Simulation summary

- isolated slab with 6 metal-atom layers built from bulk ferroelectric Pca21 ZrO$_2$ in the (010) orientation, polarization along c, 2×1 supercell, unpassivated, 1 Si on Zr sites per 54 Å², in the surface cation layer: r2SCAN+rVV10 (remark: not checked against measurements) solution energy (taking up α-cristobalite and giving off monoclinic ZrO2) -0.218 eV per Si, change on doping in the vacuum-level step (face near the dopants minus far face) -0.12 eV